crystal	space group	case	method	remark	result
Nb3Si2	P4/mbm	Pt substituting for Si, 1 in 12	rVV10	-	DOS within ~0.4 eV of E_F 0.518 states/eV per atom
orthorhombic NbIr	#51	(001) face, film 4.8 angstroms in thickness	PBEsol	-	DOS within ~0.4 eV of E_F 0.820 states/eV per atom
Mn2IrN	P-6m2	(11-20) surface, 6.6 Å film	HSE06	-	DOS within ~0.2 eV of E_F 0.329 states/eV per atom; electron spin polarization in an energy window around E_F 27.90 %; maximum site-projected spin moment 3.797 μ_B
hexagonal KYO2	#194	(11-20) face, film 3.4 angstroms in thickness	HSE06	-	average nearest-neighbor distance 2.207 Å; extent of the slab's atomic coordinates along the surface normal 2.220 Å; separation of the closest pair of atoms 2.093 Å
LaO	-	slab model of the (110) surface, t ≈ 10 Å, outermost La atoms replaced with Nd	PBEsol	-	DOS within ~0.2 eV of E_F 1.224 states/eV per atom; electron spin polarization in an energy window around E_F 60.24 %; maximum site-projected spin moment 3.132 μ_B
tetragonal Ca12Sn3SiO4	#123	-	r2SCAN	-	ΔH_f -1.8 eV/atom
trigonal CaLaAl2Si2	#164	substitutional Na impurity at the Ca site (NaCa), on 1 of 4 sublattice sites	r2SCAN+D3(BJ)	-	substitution energy 1.6 eV
TiW2Mo4Al	R-3m	Fe substituting for Mo (next to 1 Al, 3 Ti and 4 W), 1 in 16	HSE06	-	DOS within ~0.4 eV of E_F 0.611 states/eV per atom
BaHfAs2	R-3m	neutral Hf-on-Ba antisite, 28-atom cell	WC	-	DOS within ~0.4 eV of E_F 0.272 states/eV per atom
In2GaAl2Sb5	I-4m2	(100) surface, 4.5 Å film	r2SCAN	-	ionisation energy 5.0 eV
hexagonal Cu5Si	#189	(10-10) face, film 15.2 angstroms in thickness	HSE06	doubtful: it includes the strain energy of another functional's geometry	surface energy per unit area 1.4 J/m2
Ra2MgF6	I4/mmm	-	PBEsol	-	ΔH_f -3.7 eV/atom
cubic In15FeP16	#217	-	r2SCAN	-	maximum site-projected spin moment 3.602 μ_B
hexagonal TbRh3B2	#191	substitutional Cl impurity at the B site (ClB), on 1 of 12 sublattice sites	r2SCAN	doubtful: it includes the strain energy of another functional's geometry	substitution energy 2.0 eV
cubic MoCo2Al	#225	(110) face, film 4.1 angstroms in thickness	PBEsol+SOC	doubtful: it includes the strain energy of another functional's geometry	surface energy per unit area 2.2 J/m2
orthorhombic Na3Ba2CaSb2Bi	#38	-	PBEsol	-	ΔH_f -0.8 eV/atom
monoclinic Mg2TaN3	#12	-	HSE06	-	theoretical lowest direct bandgap 2.515 eV; directionally averaged hole effective mass (harmonic mean) 0.488 mₑ
tetragonal Al2MoO6	#136	(001) face, film 4.3 angstroms in thickness	PBEsol+U	doubtful: it includes the strain energy of another functional's geometry	surface energy per unit area 1.9 J/m2
MgTaIr2	P4/mmm	-	r2SCAN	-	ΔH_f -0.6 eV/atom
tetragonal NiAsO4	#109	(100) face, film 9.3 angstroms in thickness	GAM	-	work function φ 7.2 eV
rhombohedral Mg2Pd3Sn2	#160	-	HSE06	doubtful: it includes the strain energy of another functional's geometry	ΔH_f -0.8 eV/atom
orthorhombic Gd2B3C2	#65	(100) face, film 8.5 angstroms in thickness	PBEsol	-	DOS within ~0.2 eV of E_F 0.418 states/eV per atom; electron spin polarization in an energy window around E_F -9.98 %; maximum site-projected spin moment 6.958 μ_B
hexagonal Ba4PdCuZn2	#187	substitutional Ga impurity at the Zn site (GaZn) (next to 3 Pd), on 1 of 8 sublattice sites	r2SCAN+rVV10	-	substitution energy -0.4 eV
tetragonal Ca2MgPt4Si3	#115	-	r2SCAN+rVV10	-	DOS within ~0.4 eV of E_F 0.486 states/eV per atom